Simulation summary

Cr$_{3}$InCa$_{2}$O$_{8}$ [R$\bar{3}$m, No. 166] / r²SCAN+U / mean atomic volume: 12.3 A^3/atom
AgLi$_{4}$Cl$_{5}$ [I4/m, No. 87] / r2SCAN / mean atomic volume: 18.0 A^3/atom